First-principles data

We ran HSE06 hybrid DFT on the Al<sub>Zr</sub>–Hf<sub>Zr</sub> complex in monoclinic ZrO<sub>2</sub> (space group P2<sub>1</sub>/c) (charge 0, spin 1/2, about C1 symmetry, nucleus: Zr with 7 O at 2.05 to 2.32 Å, 2.32 Å from the atom with the most spin) (remark: a lower, rearranged state exists; the isotropic part is numerically unsure by about 3 MHz; the isotropic part lacks core polarization) and found that its isotropic ⁹¹Zr hyperfine coupling a is 8.53 MHz.